r²SCAN gives YPb in #123 a density of 8.78 g/cc, an energy relative to competing phases of 112 meV/atom, a cohesive energy per atom of 4.05 eV atom⁻¹ and a DOS(EF) of 0.51 per eV per atom.
r²SCAN predicts that Ca3MgN in #11 has a density of 2.02 g/cc, an energy relative to competing phases of 60 meV/atom, a cohesive energy per atom of 3.08 eV atom⁻¹ and a DOS(EF) of 0.43 per eV per atom.
PBE gives Fe3GaAs in #187 a density of 7.57 g/cc, an energy relative to competing phases of 159 meV/atom, a cohesive energy per atom of 4.08 eV atom⁻¹ and a DOS(EF) of 0.71 per eV per atom.
PBE gives Cs2PtCr2S4 in #67 a density of 4.59 g/cc and a cohesive energy per atom of 3.86 eV atom⁻¹.
r²SCAN predicts that Mn6Au2Sn in #69 has a density of 9.68 g/cc, an energy relative to competing phases of 88 meV/atom, a cohesive energy per atom of 3.44 eV atom⁻¹ and a DOS(EF) of 0.57 per eV per atom.
r²SCAN gives cerium hexaboride (CeB6) in #221 a density of 4.84 g/cc, an energy relative to competing phases of -72 meV/atom, a cohesive energy per atom of 6.46 eV atom⁻¹ and a DOS(EF) of 0.34 per eV per atom. In the lab, it shows a density of 4.87 g/cm³ (298 K).
r²SCAN predicts that NaSc2Ti2O4 in #164 has a density of 4.31 g/cc, an energy relative to competing phases of 85 meV/atom, a cohesive energy per atom of 6.04 eV atom⁻¹ and a DOS(EF) of 0.21 per eV per atom.
r²SCAN predicts that TaMn in #221 has a density of 13.87 g/cc, an energy relative to competing phases of -63 meV/atom, a cohesive energy per atom of 5.72 eV atom⁻¹ and a DOS(EF) of 0.22 per eV per atom.